Computed values

According to RPBE//rev-vdW-DF2, the reaction W(CH3)* → W* + CH3* on Si-terminated tetragonal WSi2(112) precovered with 4.8 CH per nm² (cell cross-section 1.24 nm^2) (remark: the layer rearranges into a higher form than its reference, and a lower one may exist; the surface itself rearranges; only an estimate, as no saddle converged) has an E<sub>a</sub> of the reverse step, with the products adsorbed apart as the reference of 1.79 eV.
At the optB88-vdW//rev-vdW-DF2 level, the reaction CoCl2* → CoCl* + Cl* on Co/Si-terminated CoSi(100) precovered with 15.4 H per nm² (1.17 nm² cell) (remark: the same calculation in rev-vdW-DF2 missed its lab check on clean surfaces' barriers; the program warned about an electronic state; the barrier may be too high, as the path starts above the reactants' lowest state) shows an E<sub>a</sub> of the reverse step, with the products adsorbed apart as the reference of 0.62 eV.
At the RPBE//rev-vdW-DF2 level, the reaction HCOOH* → HCO* + OH* on Ru(0001) precovered with 1.9 chd per nm² (1.59 nm² cell, chd: 1,3-cyclohexadiene) (remark: an adsorbed state may be short-lived) shows an E<sub>a</sub> of the reverse step, with the products adsorbed apart as the reference of 0.84 eV.
According to RPBE//rev-vdW-DF2, the SiH<sub>2</sub>Cl–H bond-breaking step SiH<sub>3</sub>Cl* → SiH<sub>2</sub>Cl* + H* on Si-terminated TaSi<sub>2</sub>(10-12) with 7.9 CH<sub>3</sub> nm⁻² preadsorbed (cell cross-section 1.53 nm^2) (remark: the surface itself rearranges; the layer has a lower arrangement that the search missed) has an E<sub>a</sub> of the reverse step, with the products adsorbed apart as the reference of 1.00 eV.
According to RPBE//rev-vdW-DF2, H transfer to the surface (SiH<sub>3</sub>CH<sub>3</sub>* → SiH<sub>2</sub>CH<sub>3</sub>* + H*) on the Si-terminated Mo<sub>3</sub>Si(110) slab with a preadsorbed C layer of 11.1 atoms nm⁻² (cell cross-section 1.35 nm^2) (remark: the surface itself rearranges; the layer rearranges into a lower form than its reference; the layer has a lower arrangement that the search missed; counts from the reactant's rearranged layer; may include a further rebuilding of the surface) has an E<sub>a</sub> of the reverse step, with the products adsorbed apart as the reference of 1.35 eV.
At the RPBE//rev-vdW-DF2 level, H<sub>2</sub>O* → OH* + H* on Si-terminated PtSi(011) (b < a < c) with 15.8 Si nm⁻² preadsorbed (cell cross-section 1.58 nm^2) (remark: the surface itself rearranges; the layer rearranges into a lower form than its reference; an adsorbed state may be short-lived; the search may have missed a lower arrangement of the layer) shows an E<sub>a</sub> of the reverse step, with the products adsorbed apart as the reference of 1.70 eV.
According to rev-vdW-DF2, SiH<sub>2</sub>Cl<sub>2</sub>(ads) → SiH<sub>2</sub>Cl(ads) + Cl(ads) on C54 TiSi<sub>2</sub>(111) (Si termination, CH<sub>3</sub>CH(CH<sub>3</sub>)O precoverage 4.4 nm⁻²) (cell cross-section 1.36 nm^2) (remark: this method missed its lab check on clean surfaces' barriers; the surface itself rearranges; the layer rearranges into a higher form than its reference, and a lower one may exist; the layer has a lower arrangement that the search missed; counts from the reactant's rearranged layer; the top may be too high, as its layer is in a higher form than the reactant's; the search may have missed a lower arrangement of the layer; getting through the layer probably has a higher barrier) has an E<sub>a</sub> of the reverse step, with the products adsorbed apart as the reference of 0.71 eV.
At the RPBE//rev-vdW-DF2 level, CH<sub>3</sub>OH(ads) → CH<sub>2</sub>OH(ads) + H(ads) on Mo(110) at a N(CH<sub>3</sub>)<sub>2</sub> precoverage of 4.5 nm⁻² (cell cross-section 1.12 nm^2) (remark: the layer rearranges into a higher form than its reference, and a lower one may exist) shows an E<sub>a</sub> of the reverse step, with the products adsorbed apart as the reference of 0.64 eV and an E<sub>a</sub>,app (from the gas-phase reactant) of 1.28 eV.
At the r2SCAN+rVV10//rev-vdW-DF2 level, the reaction CH* → C* + H* on Ni-terminated δ-Ni2Si(100) (axes b < a < c) precovered with 13.4 Si per nm² (1.05 nm² cell) (remark: the same calculation in rev-vdW-DF2 missed its lab check on clean surfaces' barriers; the surface itself rearranges) shows an E<sub>a</sub> of the reverse step, with the products adsorbed apart as the reference of 1.64 eV.
According to rev-vdW-DF2, the reaction CH3C(CH2)N* → CH3CN* + CH2* on Si-terminated CoSi2(111) precovered with 5.4 N per nm² (1.12 nm² cell) (remark: this method missed its lab check on clean surfaces' barriers; the surface itself rearranges; the layer rearranges into a lower form than its reference; the layer has a lower arrangement that the search missed; the barrier may be too high, as the path starts above the reactants' lowest state; may include a further rebuilding of the surface; the layer is metastable) has an E<sub>a</sub> of the reverse step, with the products adsorbed apart as the reference of 1.12 eV.
According to rev-vdW-DF2, the elementary step Si<sub>2</sub>H<sub>6</sub>* → 2 SiH<sub>3</sub>* on a tetragonal MoSi<sub>2</sub>(112) slab with Si termination and 16.9 F/nm² preadsorbed (cell cross-section 1.24 nm^2) (remark: this method missed its lab check on clean surfaces' barriers; the surface itself rearranges; the layer rearranges into a higher form than its reference, and a lower one may exist; the layer has a lower arrangement that the search missed; may include a further rebuilding of the surface; only an estimate, as no saddle converged) has an E<sub>a</sub> of the reverse step, with the products adsorbed apart as the reference of 2.88 eV.
At the rev-vdW-DF2 level, CO<sub>2</sub>* → CO* + O* on Ir(211) precovered with 9.1 O/nm² (cell cross-section 1.09 nm^2) (remark: this method missed its lab check on clean surfaces' barriers; the layer rearranges into a higher form than its reference, and a lower one may exist; the layer has a lower arrangement that the search missed; the search may have missed a lower arrangement of the layer) shows an E<sub>a</sub> of the reverse step, with the products adsorbed apart as the reference of 0.84 eV.